Calculated properties

rhombohedral In2CS [R3m, no. 160]
functional: GGA-PBE
lattice parameter along the a axis: 3.840 Å
c-axis lattice parameter: 20.11 Å
density: 5.310 g cm⁻³
avg. NN distance rNN: 2.293 Å
min. internuclear distance: 2.174 Å

breithauptite (NiSb), Fe-for-Ni substitution (Fe_Ni), 6.25% Fe doping
functional: GGA-PBEsol
lattice parameter along the a axis: 3.910 Å
c-axis lattice parameter: 5.076 Å
average distance from the dopant site to its 8 nearest neighbors: 2.564 Å
change in cell volume per atom: -0.224 %

half-Heusler MnCoTe, Ni-for-Co substitution (Ni_Co), 1-in-8 replacement
functional: GGA-PBEsol
lattice parameter along the a axis: 5.786 Å
average distance from the dopant site to its 8 nearest neighbors: 2.529 Å
change in cell volume per atom: 0.881 %

monoclinic ordered Mg0.4Cd0.6Te [Cm, no. 8]
functional: r²SCAN
lattice parameter along the a axis: 7.989 Å
lattice parameter b: 4.613 Å
c-axis lattice parameter: 18.99 Å